Simulation summary

Q: What does PW6B95-D3(BJ)//ωB97X-D3(BJ) give for an intermediate minimum on the potential energy surface for the gas-phase ligand exchange ScBr3 + Al(CH3)2Cl → ScBr2Cl + Al(CH3)2Br (spin singlet, original and newly formed bonds coexisting) (remark: not checked against measurements)?
A: The relative enthalpy at 298 K (vs. separated reactants) is -164.9 kJ mol⁻¹.

Task: estimate the PW6B95-D3(BJ)//ωB97X-D3(BJ) result for the reactant complex of the gas-phase oxidative addition Ir(Me-amd)(CO) + NH3 → IrH(Me-amd)(NH2)(CO) (singlet; Me-amd: N,N'-dimethylacetamidinate) (remark: not checked against measurements).
Answer: relative enthalpy at 298 K (vs. separated reactants) -157.6 kJ mol⁻¹

Q: What does ωB97M-V//ωB97X-D3(BJ) give for the precursor complex for gas-phase formation of Mo(HCOO)(OH)I2 by addition of MoO2I2 and HCHO (singlet state) (remark: not checked against measurements)?
A: The relative enthalpy at 298 K (vs. separated reactants) is -30.0 kJ mol⁻¹.

Task: estimate the PBE0-D3(BJ)//ωB97X-D3(BJ) result for the post-reaction complex of the ligand exchange InCl3 + BH3 → InHCl2 + BH2Cl in the gas phase (singlet state) (remark: not checked against measurements).
Answer: relative enthalpy at 298 K (vs. separated reactants) -89.3 kJ mol⁻¹

Task: estimate the PW6B95-D3(BJ)//ωB97X-D3(BJ) result for the product complex of the gas-phase reaction Hf(CH3O)(MeCp)2(CH3) + Si(NH2)4 → Hf(MeCp)2(CH3)(NH2) + Si(NH2)3(OCH3) (singlet; second reactant: a molecular model of an amino group; surface modeled: silicon nitride) (remark: not checked against measurements).
Answer: relative enthalpy at 298 K (vs. separated reactants) -14.4 kJ mol⁻¹

Q: What does PW6B95-D3(BJ)//ωB97X-D3(BJ) give for the post-reaction complex of the ligand exchange AlCl3 + Al(C2H5)3 → Al(C2H5)Cl2 + Al(C2H5)2Cl in the gas phase (singlet state) (remark: not checked against measurements)?
A: The relative enthalpy at 298 K (vs. separated reactants) is -173.6 kJ mol⁻¹.

Q: What does r2SCAN-D4//ωB97X-D3(BJ) give for the reactant complex of the gas-phase reaction CoCp(CO) + Si(OH)2(OSiH3)2 → CoH(OSi(OH)(OSiH3)2)Cp(CO) (triplet; second reactant: a molecular model of a geminal silanol; surface modeled: silica) (remark: not checked against measurements)?
A: The relative enthalpy at 298 K (vs. separated reactants) is -41.5 kJ mol⁻¹.

Task: estimate the PW6B95-D3(BJ)//ωB97X-D3(BJ) result for the initial complex formed between In(CH3)3 and HCOOH in the gas phase before protolytic cleavage to In(HCOO)(CH3)2 and CH4 (singlet state) (remark: not checked against measurements).
Answer: relative enthalpy at 298 K (vs. separated reactants) -42.4 kJ mol⁻¹

Task: estimate the r2SCAN-D4//ωB97X-D3(BJ) result for the reactant complex of the gas-phase reaction Hf(CH3)2Cp2 + Si(O)(OSiH3)2 → Hf(OSi(OSiH3)2(cyclo[CHCHCHCHCH]))(CH3)2Cp (singlet; second reactant: a molecular model of a silanone, which is an Si=O; surface modeled: silica) (remark: not checked against measurements).
Answer: relative enthalpy at 298 K (vs. separated reactants) -49.1 kJ mol⁻¹

Q: What does PW6B95-D3(BJ)//ωB97X-D3(BJ) give for an intermediate in the insertion HfF4(g) + SiH2(g) → Hf(SiH2F)F3(g) (spin singlet, original and newly formed bonds coexisting) (remark: not checked against measurements)?
A: The relative enthalpy at 298 K (vs. separated reactants) is -123.5 kJ mol⁻¹.

Task: estimate the r2SCAN-D4//ωB97X-D3(BJ) result for an intermediate of the gas-phase ligand exchange Sc(N(CH3)2)3 + AlH3 → ScH(N(CH3)2)2 + AlH2(N(CH3)2) (spin singlet, original and newly formed bonds coexisting) (remark: not checked against measurements).
Answer: relative enthalpy at 298 K (vs. separated reactants) -219.7 kJ mol⁻¹

Task: estimate the r2SCAN-D4//ωB97X-D3(BJ) result for the product complex of the gas-phase ligand exchange CuCl + SiH2I2 → CuI + SiH2ClI (singlet) (remark: not checked against measurements).
Answer: relative enthalpy at 298 K (vs. separated reactants) -161.6 kJ mol⁻¹